{"compound": "ZnEt2 adsorbed on β-Si3N4(0001) with 6.0 Si-H and 6.0 NH per nm²", "system": "coverage 0.67 per nm², intact", "method": "r2SCAN+rVV10", "minimum non-bonding separation of adsorbate Zn from surface H [Å]": 2.26, "largest Zn-C bond length change, adsorbed minus free molecule [Å]": 0.014}